V_O+H near the SiO$_{2}$/4H-SiC polar-face interfaces, 5.0 Å into the amorphous SiO2 from interface 1, the Si face, (0001), of 4H-SiC against SiO2 | DFT-r2SCAN (remark: one site in one model; not checked against measurements) | energy released on binding a free H atom, with the defect in charge state +1 both before and after: 4.22 eV | energy released on binding a free H atom, with the defect in charge state 0 both before and after: 2.00 eV | binding energy relative to an isolated H atom (positive if bound) with the Fermi level at the 4H-SiC valence band maximum: 3.28 eV | H binding energy E$_{b}$ (free-atom reference, positive if bound, E$_{F}$ at 4H-SiC midgap): 2.00 eV | hydrogen binding energy referenced to the isolated atom in the n-type limit (Fermi energy at the CBM of 4H-SiC, positive if favorable): 2.00 eV
dissociation of adsorbed H$_{2}$ into 2 H adatoms on Mo(110) with CH$_{2}$CHCHCH$_{2}$ preadsorbed at 1.8 nm⁻², 1.12 nm² cell | RPBE//rev-vdW-DF2 (remark: the layer has a lower arrangement that the search missed; the clean surface's value is doubtful) | difference in gas-referenced transition-state energy between the covered and clean surfaces (covered − clean): 0.05 eV
gaseous POI, name: iodooxophosphorus | binary-encounter-Bethe (BEB) theory on G0W0 levels//ωB97X-D3(BJ) (remark: not checked against measurements) | k$_{iz}$ (Maxwellian, T$_{e}$ = 2 eV): 3.6e-16 m³/s | k$_{iz}$ (Maxwellian, T$_{e}$ = 3 eV): 2.8e-15 m³/s | k$_{iz}$ (Maxwellian, T$_{e}$ = 5 eV): 1.7e-14 m³/s | k$_{iz}$ (Maxwellian, T$_{e}$ = 10 eV): 7.9e-14 m³/s
α-cristobalite SiO$_{2}$ (101) with silanol number α$_{OH}$ = 4.9 nm⁻² (single silanols), surface O atom (bonded to Si, and to Sb of the adsorbate; 0.4 Å below the adsorbate-free surface's top heavy atom) beside the adsorbed product of the step O-Sb(NMe2)2* + H2S → O-Sb(NMe2)(SH)* + HNMe2 (earlier: Sb(NMe2)3 binds at O-H and loses NMe2 as HNMe2), coverage 0.61 per nm² | PBEsol ΔSCF on r²SCAN+rVV10 geometries (remark: its lab check passed, but had no case like this; the product may have lower forms; less sure, as electrons probably drifted into a level that the hole pulls down) | O 1s binding energy (referenced to the vacuum level of the adsorbate-free surface, calibrated to one measured line): 536.89 eV | O 1s relative binding energy (substrate line set to zero): -1.06 eV
gallium phosphide, As atom occupying a Ga lattice site, net spin 1 μB at charge +1 and 0 μB at charge 0 | DFT-HSE06 | (+1/0) defect level above the top of the valence band: 1.17 eV | (+1/0) defect level below the bottom of the conduction band: 1.08 eV
6-layer stack of BN in Ab Ca Ab Bc Ca Ab stacking, sites lettered from the bottom, anions in capitals | rev-vdW-DF2 with spin-orbit coupling (remark: not checked against measurements) | layer 5 contribution to the CBM (layers counted from the bottom): 39 % | layer 6 contribution to the CBM (layers counted from the bottom): 32 %
Al$_{2}$O$_{3}$ on (110)-oriented In$_{0.5}$Ga$_{0.5}$As, added Si atom (bonded to 3 As at 2.31 to 2.34 Å; 1.4 Å into the In0.5Ga0.5As from the interface) at a Ga dangling bond (backed by three As) with Si in place of the Ga (charge +2; 1.4 Å into the In0.5Ga0.5As from the interface) in a stack | DFT-HSE06 (remark: one small model of the interface; the alloy is an ordered stand-in) | IAO atomic charge of silicon in the electronic ground state: 0.42 e
4H-SiC [P63mc], Fe on Si's site, on the hexagonal site of Si, net spin 3 μB at charge +1 and 4 μB at charge 0 | DD-r²SCAN (remark: the spin is unsure; from an extrapolated curve; such barriers missed their lab check, and real ones can be far lower) | classical hole capture barrier at charge 0 from the configuration coordinate diagram: 0.11 eV
divanadium nitride [P$\bar{3}$1m], B trapped at a vacancy of N, the lowest of the inequivalent N sites, B next to 6 V | DFT-r2SCAN | shortest B-V interatomic distance: 2.05 Å | B–vacancy distance (vacancy on the nearest ideal N site): 0.00 Å
Al on Si's site near the interface of Si3N4 on the polar faces of Al0.25Ga0.75N, 1.7 Å into the amorphous Si3N4 from interface 1, the metal face, (0001), of Al0.25Ga0.75N against Si3N4, at a site bonded to 4 N | DFT-r2SCAN (remark: one site in one model; involves a charge at which the stack's own anions bond to each other; the same calculation in HSE06 missed its lab check) | effective correlation energy U for defect charge q = 0: 0.80 eV
cubic indium(III) oxide, Hf–vacancy defect pair (Hf$_{\mathrm{In}}$–V$_{\mathrm{In}}$), charge -1, spin 1/2, on the In site with 6 O at a mean 2.18 Å and the In site with 6 O at a mean 2.19 Å, about C1 symmetry, nucleus: O with 4 In at 2.14 to 2.27 Å, 2.67 Å from the atom with the most spin | r²SCAN on HSE06 geometries (remark: this charge is never the stable one; in a test radical the isotropic part was over 25% off the all-electron value) | ¹⁷O hyperfine coupling (A$_{xx}$ + A$_{yy}$ + A$_{zz}$)/3: -5.42 MHz | ¹⁷O anisotropic hfi parameter (A∥ − a)/2: -9.63 MHz
amorphous mixed oxide of indium, gallium and zinc in the atomic proportions 1:4:1, Ga atom (bonded to 5 O; to 6 O without the defect; 2.36 Å from the defect) at an O vacancy (charge 0; the missing O was bonded to 1 In, 1 Ga and 2 Zn; nearest metals Zn at 1.7 Å, In at 1.7 Å, Zn at 1.8 Å, Ga at 2.4 Å and Ga at 3.6 Å) | LAK on r²SCAN geometries (remark: such values missed their lab check; a learned potential made the glass) | ⁷¹Ga QCC (C_Q): -13.4 MHz
adsorbed Sb monomer on fully Cl-capped Si(111) (one Cl per topmost Si) | DFT-PBEsol (remark: the same calculation in r2SCAN+rVV10 missed its lab check on barriers; a barrier under about 0.01 eV isn't resolved; the adatom is metastable, as it's lower once it enters or rearranges the surface) | E$_{a}$ for hopping along the fast-diffusion direction: 0.007 eV
cleavage by aqueous HBr of the Ti–N bond in a Ti(OH)$_{3}$-NHTi(OH)$_{3}$ cluster modeling the oxidized surface of titanium nitride, 3 further explicit waters, etchant at 1 mol/L, its parts already together, a path on which the metal first binds the new group | ωB97M-V/SMD//B3LYP-D4 (remark: this method missed its lab check; includes the metal's uptake of water; the metal may hold too few waters; forms with a further bridge, which can be much lower, were left out) | ΔG(separated reactants → reactant complex) at 25 °C: -63.7 kJ mol⁻¹ | free energy of the Ti–Br bond-forming transition state TS1 relative to the isolated reactants at 25 °C: -47.2 kJ mol⁻¹ | G$_{rel}$ of the intermediate after coordination of a new non-water ligand to the metal and before bond cleavage (25 °C, reference: separated reactants): -55.7 kJ mol⁻¹ | Gibbs free energy of the product complex relative to the separated reactants at 25 °C: -112.0 kJ mol⁻¹
homogeneous gas-phase protolytic reaction between Ti(CH$_{3}$O)$_{2}$F$_{2}$ and CH$_{3}$OH producing Ti(CH$_{3}$O)$_{3}$F and HF | ωB97X-D3(BJ) | distance between the Ti and F atoms of the reacting bond in the first reactant: 1.78 Å | Mayer's bond order for the reacting titanium-fluorine bond in the first-listed reactant: 0.90 | Hirshfeld partial charge on the Ti atom of the first reactant: 0.73 e | R_H–O (reacting bond in reactant 2): 0.96 Å | H–O Mayer bond order in the second reactant (reacting bond): 0.98
cyclohexa-1,3-diene on the Rh(100) surface, 1.16 nm² cell, chd: 1,3-cyclohexadiene | rev-vdW-DF2 (remark: at best metastable in rev-vdW-DF2; a forced packing, past saturation; lies above a mixture of thinner and denser layers in rev-vdW-DF2) | work function at an adsorbate density of 4.3 nm⁻²: 3.60 eV | q$_{Bader}$ per adsorbate (average, 4.3 nm⁻²): -0.27 e